DFT results

* CH3CH2OH(ads) → CH3CHOH(ads) + H(ads) on Mo(110) at a CH2CHCH2 precoverage of 2.7 nm⁻², 1.12 nm² surface supercell: harmonic transition-state theory on optB88-vdW//rev-vdW-DF2 (remark: the same calculation in rev-vdW-DF2 missed its lab check on clean surfaces' barriers; any barrier to entering the layer is left out) log10(s_r) at 300 °C, with s_r the reactive sticking coefficient without blocking by the layer -3.2
* bare Cu(111), surface Cu atom (bonded to 9 Cu, and to I of the adsorbate; level with the adsorbate-free surface's top heavy atom; one of 6 alike) beside reacted BI3 (split into BI (on Cu) and 2 × I (on Cu)), coverage 1.14 per nm²: r²SCAN+rVV10 (remark: other products may be lower) lower end of the Cu–Cu bond-length range 2.48 Å, longest Cu–Cu bond length 2.59 Å, Cu–I(ads) bond length 2.65 Å